| Crystal | Symmetry | System | Method | Remark | Result |
|---|---|---|---|---|---|
| an uncharged 180° domain wall in an NbOI2-type monolayer of NbOCl2 | - | at +2% strain along the metal-oxygen chain axis with the other axis held, started between two pairs of chains, two walls per 4 cells | r²SCAN+rVV10 | not checked against measurements; the wall may be at a saddle, and functionals differ widely | σ_DW (negative if stripe domains are more stable) 0.10 meV/Å; wall width (from the steepest gradient between rows) 3.8 Å; polar displacement ratio u_max/u_0 (peak between walls over uniform layer) 1 |
| HfCp2Cl2 adsorbed on α-cristobalite SiO2(101) with 4.9 single silanols per nm² | - | molecular adsorption, coverage 0.61 nm⁻² | RPBE-D3//r²SCAN+rVV10 | the same calculation in r2SCAN+rVV10 missed its lab check | ΔE_ads (negative means binding) -0.78 eV |
| Al2Cu | I4/mcm, No. 140 | Ti_Al-H_i pair, θ-phase supercell with 96 lattice sites | RPBE on rescaled r²SCAN geometries | not checked against measurements; the interaction reaches far, so further shells and periodic images may matter | binding energy E_b in the most energetically favorable arrangement identified (positive values indicate attraction) 0.124 eV |
| diamond cubic Si | Fd-3m | Al on Si's site next to interstitial Co, charge 0, spin 1, about C3v symmetry, nucleus: Al with 4 Si at 2.38 to 2.47 Å and 1 Co at 2.42 Å, part of the defect, 2.42 Å from the atom with the most spin | HSE06 | - | aluminum-27 nuclear quadrupole coupling eQV_zz/h -10.6 MHz; EFG asymmetry parameter η 0.00; Voronoi spin population of the atom 0.046 electrons; PAW-sphere s spin population of the atom 0.001 electrons; p-orbital spin population in the atom's PAW sphere 0.018 electrons; integrated d spin density inside the atomic PAW sphere -0.002 electrons |
| Pt2Mo-type Ni2V | Immm, No. 71 | - | HSE06 | not checked against measurements; this method has a lower state, which isn't used | G/A (ballistic) across (111) 1.35 ×10¹⁵ S/m²; direction-averaged specific Sharvin conductance 1.13 ×10¹⁵ S/m² |
| MoOCl4(ads) → MoOCl3(ads) + Cl(ads) on Mo(110) at a B precoverage of 23.2 nm⁻² | - | slab cell with a surface area of 1.12 nm² | optB88-vdW//rev-vdW-DF2 | the same calculation in rev-vdW-DF2 missed its lab check on clean surfaces' barriers; an adsorbed state may be short-lived | activation energy from the adsorbed reactant 0.21 eV |
| a-InGaZnO4 obtained at a quenching rate of 3 K ps⁻¹ | - | Ga atom (neighbours O at 1.84, 1.85, 1.89 and 2.03 Å; nearest metal Ga at 2.73 Å; 1.61 Å from the defect) at an O vacancy (charge +1; the missing O was bonded to 1 In, 1 Ga and 1 Zn; nearest metals Ga at 1.6 Å, Zn at 1.8 Å, In at 2.0 Å, Zn at 3.4 Å and In at 3.4 Å) | r2SCAN | not checked against measurements; a learned potential made the glass; this method's Ga and In couplings were 30 to 70% too small in two measured radicals; the isotropic part lacks core polarization; this form is never the stable one in HSE06 | ⁶⁹Ga isotropic HFC constant 614 MHz; gallium-69 principal hyperfine value of least magnitude 593 MHz; principal ⁶⁹Ga HFCC (middle in magnitude) 593 MHz; largest-magnitude principal component of the gallium-69 hyperfine interaction 657 MHz |
| amorphous Al2O3 with 7.2 OH/nm² | - | tricarbonyl(cycloheptatriene)molybdenum adsorbed on a full inhibitor layer of acetylacetone (enol) (bound by Hacac + OH* → C5H7O2* + H2O; 3.6 per nm²), less one molecule per cell,, lateral cell area 1.11 nm², under 10 Pa of gas | transition-state theory on r²SCAN+rVV10 | not checked against measurements; one patch of a glass that a learned potential made; the slab has a lower form; with estimated vibrations | log₁₀ of the equilibrium fractional surface coverage of the undissociated molecule at 250 °C, reactions excluded -7.9 |
| amorphous Ga2O3 | - | Ga atom (bonded to 5 O; 3.93 Å from the defect) at an O vacancy holding one H (charge -1; as H on metal; the missing O was bonded to 3 Ga; nearest metals Ga at 1.8 Å, Ga at 1.9 Å, Ga at 2.4 Å, Ga at 3.3 Å and Ga at 3.6 Å) | HSE06 on r²SCAN geometries | such values missed their lab check; a learned potential made the glass; metals trap two of the electrons, and in HSE06 such forms are almost never as stable as charge +1 | NQCC C_Q for Ga-71 -13.7 MHz |
| Sc/P co-substituted anatase TiO2 with 1 Sc and 1 P on the Ti sublattice per 8 f.u. | - | most stable of the configurations tested, unstressed | PBEsol | the same calculation in r2SCAN+rVV10 missed its lab check; these methods wrongly put other TiO2 phases below rutile | relative phase energy E − E(rutile) -77.0 meV per formula unit |
| Si vacancy near the interface of HfO2/SiO2 on Si0.75Ge0.25(001) strained to Si | - | 3.1 Å below interface 1 on the Si0.75Ge0.25 side, top SiO2/Si0.75Ge0.25(001) interface | HSE06 | one site in one model; shallow levels aren't counted; the defect moves or rebonds away from this site | equilibrium defect charge state across the full band gap of Si0.75Ge0.25 -4 e |
| first intermediate in silicon nitride wet etching, modeled as aqueous Si-N hydrolysis of the Si(NH2)2(OH)-NHSiH3 cluster with assistance from H3PO4 | - | 3 further explicit waters, etchant at 1 mol/L, associative path; at this point: adduct | B3LYP-D4/C-PCM | - | length of the Si–N bond to the leaving group 1.731 Å |
| reaction Ti(N(CH3)2)2* + H* → Ti(N(CH3)2)* + HN(CH3)2* on Si-terminated C54-TiSi2(111) | - | - | rev-vdW-DF2 | this method puts whole depositions too far uphill | reaction energy relative to isolated adsorbed species, without coadsorbate interactions 0.17 eV |
| CH3CH(CH3)NH2* on NiSi(010) (Ni/Si termination, cell with b < a < c) | - | - | RPBE//rev-vdW-DF2 | the same calculation in rev-vdW-DF2 missed its lab check | binding energy to the surface (negative if bound) -0.67 eV; ΔE_form with CH4, NH3 and H2 gases as the energy reference 1.90 eV |
| bare monoclinic-phase ZrO2 (-111) substrate | - | Al atom (in AlCl2; bonded to 2 Cl, and to 2 O of the surface) of reacted AlCl3 (split into AlCl2 (on O and Zr) and Cl (on Zr)), adsorbate coverage of 0.75 per nm² | r²SCAN on r²SCAN+rVV10 geometries | other products may be lower | ground-state Bader charge of Al 2.43 e; q_Bader(Al) with the core hole (hole charge included) 2.73 e; number of electrons gained by the adsorbate on core-hole formation from Bader analysis, which overestimates the charge transfer 0.34 |
| TiN(100) from a bare start, with 5.6 N per nm² substituted, each by 2 O | - | reaction N(surface) + O2(g) → 2 O(surface) + 1/2 N2(g), 0.71 nm² slab cell | rev-vdW-DF2//r²SCAN+rVV10 | not checked against measurements; a rebuilt layer, which a real surface needn't reach | ΔE_r averaged over coverage from 0 to this value -5.93 eV |
| a-GaZnO (Ga:Zn = 1:1) | - | Zn atom (neighbours O at 1.91, 1.96, 1.99 and 2.17 Å; nearest metal Ga at 2.85 Å; 4.55 Å from the defect) at an O vacancy (charge +1; the missing O was bonded to 2 Ga and 1 Zn; nearest metals Ga at 1.8 Å, Zn at 2.5 Å, Ga at 2.7 Å, Zn at 3.6 Å and Ga at 3.7 Å) | HSE06 on r²SCAN geometries | a learned potential made the glass; this form is never the stable one in HSE06 | integrated s spin density within the atom's PAW sphere 0.002 electrons; p-orbital spin population in the atom's PAW sphere 0.002 electrons; on-site d spin population (PAW sphere) 0.000 electrons |
| XeF2 adsorption complex on hydroxylated rutile SnO2(110) (4.7 terminal OH/nm², 4.7 bridging OH/nm²) | - | molecular adsorption, coverage 0.78 nm⁻² | RPBE-D3//r²SCAN+rVV10 | not checked against measurements; depends on the slab's thickness | ΔE_ads (negative means binding) -0.32 eV |
| B19 MoRh | Pmma | - | r2SCAN | not checked against measurements; the lattice has imaginary phonons at 295 K in one or more functionals | G/A (ballistic) across (001) 0.963 ×10¹⁵ S/m²; G/A (ballistic) across (100) 1.08 ×10¹⁵ S/m²; G/A (ballistic) across (010) 1.28 ×10¹⁵ S/m²; G/A (ballistic) across (110) 1.30 ×10¹⁵ S/m²; G/A (ballistic) across (101) 1.10 ×10¹⁵ S/m²; G/A (ballistic) across (011) 1.24 ×10¹⁵ S/m² |
| amorphous In-Ga-Zn oxide (In:Ga:Zn = 2:1:1) | - | Ga atom (neighbours O at 1.84, 1.86 and 1.92 Å; nearest metal In at 3.00 Å; 1.65 Å from the defect) with the most spin in its sphere at an O vacancy (charge +1; the missing O was bonded to 1 In, 1 Ga and 1 Zn; nearest metals Ga at 1.6 Å, In at 2.3 Å, Zn at 2.6 Å, Ga at 3.4 Å and Zn at 3.5 Å) | r2SCAN | not checked against measurements; a learned potential made the glass; this method's Ga and In couplings were 30 to 70% too small in two measured radicals; the isotropic part lacks core polarization; this form is never the stable one in HSE06 | ⁶⁹Ga isotropic HFC constant 1836 MHz; gallium-69 principal hyperfine value of least magnitude 1763 MHz; principal ⁶⁹Ga HFCC (middle in magnitude) 1765 MHz; largest-magnitude principal component of the gallium-69 hyperfine interaction 1979 MHz |
| W(110) with a terrace Cl coverage of 3.5 nm⁻² | - | etch step *WOCl + *Cl → WOCl2(g) (the W is an adatom, and takes Cl from the terrace), 1.13 nm² slab cell | rev-vdW-DF2//r²SCAN+rVV10 | not checked against measurements; the open-shell product is less sure | net reaction energy after product desorption 6.05 eV; desorption energy of the product molecule 4.98 eV; desorption energy of the gaseous product from its lowest adsorbed form found 5.29 eV |
| β-N4Si3 | P63/m, No. 176 | point defect H(i), total spin moment of 0 μB in the +1 charge state and 1 μB in the 0 charge state, with a metastable structure in the 0 charge state | HISS | one charge is never the lowest (negative U); such barriers missed their lab check, and real ones can be far lower | classical barrier for hole capture at charge state 0 (configuration-coordinate diagram) 1.98 eV |
| bare Ru(0001) | - | ordered monolayer of the carboxylic acid C12H24O3 (R-COOH → RCOO* + ½ H2, R = 11-hydroxyundecyl), 4.54 molecules per nm², 2 per cell | rev-vdW-DF2 | this kind of calculation missed its lab check; such tilts were far too large | mean tilt angle θ of the tails relative to the surface normal 40.5 deg |
| a-GaZnO (Ga:Zn = 1:5) | - | O atom (bonded to 4 Zn at 1.88 to 2.11 Å), quenched, defect-free, sample ID 2 | r2SCAN | such values missed their lab check; a learned potential made the glass; the sign means little, as η is near 1 | ¹⁷O NMR quadrupolar coupling parameter C_Q 2.01 MHz; EFG asymmetry parameter η 0.91 |